Computed values

r2SCAN+rVV10 predicts that the (001) surface of Y3Pd4Al7 (C2/m) has an electron work function of 4.1 eV.

r2SCAN predicts that the (201) surface of Ta2CrB2 (P4/mbm) (no spin) has an electron work function of 4.6 eV.